Calculated properties

## monoclinic lutetium yttrium sulfide LuY3S4 (C2/m)
r²SCAN results
formation energy: -2.21 eV atom⁻¹

## cubic iron iridium germanide Fe2IrGe (F-43m)
r²SCAN results
formation energy: -0.14 eV atom⁻¹